Simulation summary

Calculations on AgAu2VSe4 (P-42m, #111) with SCAN+rVV10 (remark: doubtful: the cell and its end members may not have kept one structure) yield a formation energy referenced to the P-43m phases of Au3VSe4 and Ag3VSe4 of -0.585 meV per atom.